Calculated properties

Formula	Symmetry	System	Functional	Calculated band gap [eV]
double perovskite UMgBa2O6	-	+1% (111) biaxial strain	r²SCANh	3.3
ordered Sc3As2Se0.5S0.5	C2	-	r2SCAN	0.0
Ca3Ga2O6	I4/mmm	-	TASK	3.1
GaBP2	P3m1	-	HSE06	0.8
C2H4N2Se2	P21/c	-	rMGGAC	2.2
SnTi2PbO6	Amm2	uniaxial strain ∥ [100]: -1.5%, transverse dimensions constant	mBJ	1.9
PbCa4SeI2	P2/m	-	HSE06	0.4
Bi2TeO6	Cmce	-	HSE06	2.8